Calculated properties

According to r²SCAN, Na2BeSb (R-3m) has a highest zone-centre vibrational wavenumber excluding the longitudinal-optical (LO) shift of 838 cm-1, a frequency ω of the phonon with the highest Raman intensity of 838 cm-1, an absolute Raman efficiency of the dominant line at wavenumbers greater than 50 cm⁻¹ of 2633.8 10⁻⁹ per cm and steradian, a total Raman scattering efficiency above 50 cm⁻¹ (excluding LO modes) of 7004.3 10⁻⁹ per cm and steradian and an integrated intensity of the strongest Raman peak relative to the total above 50 cm⁻¹ (LO modes excluded) of 38 %. According to r²SCAN, TiMoSi4 (F222) has a highest zone-centre vibrational wavenumber excluding the longitudinal-optical (LO) shift of 456 cm-1, a lowest optical phonon frequency of 198 cm-1 and an RMS phonon frequency of 295 cm-1. At the r2SCAN+rVV10 level, CsCaAs (P4/nmm) shows a highest zone-centre vibrational wavenumber excluding the longitudinal-optical (LO) shift of 224 cm-1. At the r²SCAN level, elpasolite K2NaAlH6 shows a highest zone-centre vibrational wavenumber excluding the longitudinal-optical (LO) shift of 1590 cm-1, a frequency ω of the phonon with the highest infrared intensity of 757 cm-1, a relative contribution of the strongest band to the total infrared intensity of 65 %, a band strength A of the most intense infrared absorption of 9262 km/mol per formula unit and a total integrated infrared absorption intensity per unit volume of 110.64 km/mol per Å³. At the r²SCAN level, Hf2BeSi (P21/m) shows a highest zone-centre vibrational wavenumber excluding the longitudinal-optical (LO) shift of 608 cm-1, a lowest optical phonon frequency of 105 cm-1 and an RMS phonon frequency of 325 cm-1. At the r²SCAN level, K2ZnSnAs2 (P3m1) shows a highest zone-centre vibrational wavenumber excluding the longitudinal-optical (LO) shift of 251 cm-1, an absolute Raman efficiency of the dominant line at wavenumbers greater than 50 cm⁻¹ of 2080.4 10⁻⁹ per cm and steradian, a total Raman scattering efficiency above 50 cm⁻¹ (excluding LO modes) of 5916.0 10⁻⁹ per cm and steradian and a strongest-peak-to-total Raman area ratio A_peak/A_total of 35 %. According to r²SCAN, Lu2YCu (P4/mmm) has a highest zone-centre vibrational wavenumber excluding the longitudinal-optical (LO) shift of 130 cm-1, a lowest optical phonon frequency of 67 cm-1 and a ν(Y) for oscillation in unison with its own images of 84 cm-1. At the r²SCAN level, zavaritskite (BiOF) (P4/nmm) shows a highest zone-centre vibrational wavenumber excluding the longitudinal-optical (LO) shift of 536 cm-1, a wavenumber of the most intense Raman band in the 120–400 cm⁻¹ region of 169 cm-1, a Raman scattering efficiency of the strongest peak in the 120–400 cm⁻¹ range of 394.6 10⁻⁹ per cm and steradian, a total Raman dS/dΩ (non-LO modes, 120–400 cm⁻¹) of 542.7 10⁻⁹ per cm and steradian and a peak area of the strongest Raman mode in the 120–400 cm⁻¹ region normalized to the area of the entire spectrum of 69 %. At the r²SCAN level, ScRu2Si2 (Pbcm) shows a highest zone-centre vibrational wavenumber excluding the longitudinal-optical (LO) shift of 483 cm-1, a lowest optical phonon frequency of 98 cm-1 and a ν(Sc) for oscillation in unison with its own images of 228 cm-1. At the r²SCAN level, CsYMo2O8 (P-3m1) shows a highest zone-centre vibrational wavenumber excluding the longitudinal-optical (LO) shift of 972 cm-1, a Raman scattering efficiency of the strongest peak in the 120–400 cm⁻¹ range of 77.8 10⁻⁹ per cm and steradian, a total Raman dS/dΩ (non-LO modes, 120–400 cm⁻¹) of 199.0 10⁻⁹ per cm and steradian and a peak area of the strongest Raman mode in the 120–400 cm⁻¹ region normalized to the area of the entire spectrum of 15 %. At the r2SCAN+rVV10 level, SiCH2Br2 (C2/m) shows a highest zone-centre vibrational wavenumber excluding the longitudinal-optical (LO) shift of 3059 cm-1, a wavenumber of the most intense Raman band in the 120–400 cm⁻¹ region of 370 cm-1, a Raman scattering efficiency of the strongest peak in the 120–400 cm⁻¹ range of 183.4 10⁻⁹ per cm and steradian, a total Raman dS/dΩ (non-LO modes, 120–400 cm⁻¹) of 343.8 10⁻⁹ per cm and steradian and a peak area of the strongest Raman mode in the 120–400 cm⁻¹ region normalized to the area of the entire spectrum of 19 %. According to r²SCAN, La3B2N3 (Cm) has a highest zone-centre vibrational wavenumber excluding the longitudinal-optical (LO) shift of 1055 cm-1, a lowest optical phonon frequency of 90 cm-1 and an RMS phonon frequency of 459 cm-1.